RbLuO2 in P63/mmc
functional: r²SCAN
remark: doubtful: two programs disagree under PBEsol
average electron effective mass: 0.58 m_e

ZrSHCl in R3m, 2D sheet, 1 layer thick
functional: mBEEF
average electron effective mass: 2.83 m_e

Pb6S5Te in C2/m
functional: HLE16
remark: doubtful
average electron effective mass: 0.26 m_e

Bi4S3O3 in Cc
functional: MVS
average electron effective mass: 0.89 m_e

ordered K2.5Li0.5Sb0.5As0.5 in R3m
functional: HSE06
average electron effective mass: 0.16 m_e

Ge2BiSb3Te8 in Cm
functional: LDA
remark: doubtful: the gap is so narrow that the bands may be inverted
average electron effective mass: 0.16 m_e

ScIn2N3 in P3m1
functional: r²SCAN
average electron effective mass: 0.16 m_e

ordered In0.25Ga0.75Se0.75S0.25 in Pm, 2D sheet, 2-layer-thick film
functional: HSE06+D3
average electron effective mass: 0.20 m_e

Cs2SiH2F4 in C2/m
functional: PBEsol
average electron effective mass: 0.80 m_e

LaAuS2 in C2/m
functional: r²SCAN
average electron effective mass: 0.45 m_e

LiTaCoAl in F-43m
functional: TASK
average electron effective mass: 0.65 m_e

zirconium diselenide in R-3m, 2D sheet, 2-layer-thick film
functional: rVV10
remark: doubtful
average electron effective mass: 0.37 m_e

Ta3TeI7 in P6_3mc, 2D sheet, 1 layer thick
functional: HSE06+D3(BJ)
remark: doubtful
average electron effective mass: 1.34 m_e

hafnium oxide in Pbcn
functional: r²SCAN
average electron effective mass: 1.00 m_e

ScHI2 in R3m
functional: HSE06+D3(BJ)
remark: doubtful
average electron effective mass: 0.84 m_e

ordered Al0.25In0.75As0.25Sb0.75 in Cm
functional: r²SCAN
average electron effective mass: 0.03 m_e

BaHSeBr in Cmc2_1
functional: PBEsol+D3(BJ)
remark: doubtful
average electron effective mass: 0.48 m_e

Sb6S4Te5 in Cm, 2D sheet, 1 layer thick
functional: r²SCAN+rVV10+SOC
average electron effective mass: 0.23 m_e

Cs2BaCd2Te4 in C2/m
functional: PBEsol
average electron effective mass: 0.21 m_e

spinel ZnSc2Se4
functional: mBJ
average electron effective mass: 0.33 m_e

K2PdS2 in Cmc2_1
functional: r²SCAN
average electron effective mass: 0.80 m_e

ordered Mg0.75Hg0.25Te0.5Se0.5 in Cmm2
functional: PBEsol+D3
average electron effective mass: 0.13 m_e

MgSbSe2Br in C2/m
functional: HSE06
average electron effective mass: 0.33 m_e

SiC3O8 in C2
functional: WC
average electron effective mass: 1.71 m_e